Sc<sub>2</sub>AgAl<sub>2</sub> (P4/mbm, No. 127) by r2SCAN -> width of the photon-energy range with hyperbolic dispersion 0.00 eV, average interband contribution to Im(ε) in the 800–2500 nm range 31
Ni<sub>2</sub>IrZn (Pmm2, No. 25) by r2SCAN -> width of the photon-energy range with hyperbolic dispersion 0.00 eV, average interband contribution to Im(ε) in the 800–2500 nm range 54
Mg<sub>3</sub>Rh<sub>2</sub>Ga<sub>4</sub> (C2/m, No. 12) by r2SCAN -> width of the photon-energy range with hyperbolic dispersion 0.00 eV, average interband contribution to Im(ε) in the 800–2500 nm range 21
YCo<sub>2</sub>GeSi (I4mm, No. 107) by r2SCAN -> width of the photon-energy range with hyperbolic dispersion 0.00 eV, average interband contribution to Im(ε) in the 800–2500 nm range 29
Y<sub>6</sub>Sb<sub>3</sub>As<sub>2</sub>Se (C2/m, No. 12) by r2SCAN+rVV10 -> width of the photon-energy range with hyperbolic dispersion 0.00 eV, average interband contribution to Im(ε) in the 800–2500 nm range 2.9
ordered Sr<sub>0.5</sub>Ca<sub>0.5</sub>PdAl<sub>2</sub> (Amm2, No. 38) by r2SCAN -> width of the photon-energy range with hyperbolic dispersion 0.00 eV, average interband contribution to Im(ε) in the 800–2500 nm range 32
YSc<sub>2</sub>Ni<sub>2</sub> (P4/mbm, No. 127) by r2SCAN -> width of the photon-energy range with hyperbolic dispersion 0.00 eV, average interband contribution to Im(ε) in the 800–2500 nm range 40
Ga2Sn (P63/mmc) by r2SCAN -> width of the photon-energy range with hyperbolic dispersion 0.00 eV, average interband contribution to Im(ε) in the 800–2500 nm range 98
Ca<sub>2</sub>La<sub>3</sub>Ir<sub>2</sub> (C2/m, No. 12) by r2SCAN -> width of the photon-energy range with hyperbolic dispersion 0.00 eV, average interband contribution to Im(ε) in the 800–2500 nm range 35
SrMgPt<sub>2</sub>Ga<sub>2</sub> (P-3m1, No. 164) by r2SCAN -> width of the photon-energy range with hyperbolic dispersion 0.39 eV, average interband contribution to Im(ε) in the 800–2500 nm range 16
ZrNb<sub>7</sub> (R-3m, No. 166) by r2SCAN -> width of the photon-energy range with hyperbolic dispersion 0.00 eV, average interband contribution to Im(ε) in the 800–2500 nm range 22
Zr<sub>2</sub>Ta (Cm, No. 8) by r2SCAN -> width of the photon-energy range with hyperbolic dispersion 0.00 eV, average interband contribution to Im(ε) in the 800–2500 nm range 61